{"compound": "Ag4BrCl4CsIK", "space_group": "Pm, #6", "method": "AM05", "remark": "doubtful: it includes the strain energy of another functional's geometry", "enthalpy of mixing ΔH_mix from the Pm end members Cs2Ag4Cl4IBr and K2Ag4Cl4IBr [meV/atom]": 2.197}